HfAgCuIn (F-43m) was studied in r²SCAN, where its electronic density of states near the Fermi level (within about 0.2 eV) equals 0.322 states/eV per atom, its Fermi velocity averaged over the Fermi surface equals 7.552 10⁵ m/s, its unscreened plasma energy averaged over polarisation directions equals 5.384 eV and its bulk resistivity × MFP, directional mean equals 13.31 10⁻¹⁶ Ω m².
Within MACE-MPA-0 (machine-learned potential), TiAlSe (P4/nmm) is found to have a c44 of 62.01 GPa and a ν_VRH of 0.249.
Within TM, NiAl5 (I4/mcm) is found to have an E_form of -0.21 eV atom⁻¹.
Cd4Hg2STe5 (P3m1) (biaxial ε_∥ = +1%, (0001) plane) was studied in Stillinger-Weber (force field), where its energy difference ΔE with respect to the unstrained lattice equals 1.694 meV atom⁻¹ and its mean in-plane stress (negative in compression) equals 0.833 GPa.